| formula | case | method | remark | mean Ir-H bond length between added atoms and substrate [Å] |
|---|---|---|---|---|
| CsCl-type IrAl(110) with an ordered adlayer of one H atom per primitive surface cell | single primitive cell in the surface plane, no lateral supercell | DFT-r2SCAN | the layer's order was imposed | 1.61 |
| fcc-Ir(111) + 1 H adatom/cell | slab cell with in-plane area A = 102 Å^2 | DFT-r2SCAN | - | 1.58 |